First-principles data

## Cd$_3$Hg$_2$S$_4$Se(11$\bar{2}$0) surface (R3m), 4.2 Å thick
DFT (PBE) results
mean nearest-neighbor separation: 2.496 Å
extent of the slab's atomic coordinates along the surface normal: 2.794 Å
minimum interatomic distance: 2.478 Å

## Ta2O5 (Pmmn), (010) surface, 6.5 Å film
DFT (PBEsol) results
mean nearest-neighbor separation: 1.926 Å
extent of the slab's atomic coordinates along the surface normal: 4.524 Å
minimum interatomic distance: 1.879 Å